At the DFT (PBEsol) level, a (001) slab of Ag7Cu2 [P-1] (12.0 Å thick) shows a γ_surf of 1.33 J m⁻².

According to PET-OMAD-S (machine-learned potential), a neutral Sn-on-Zr antisite (15-fold site) in Zr5AlSn2 [C2/c] (32-atom cell, from the pure elements) has an energy of formation of 0.66 eV.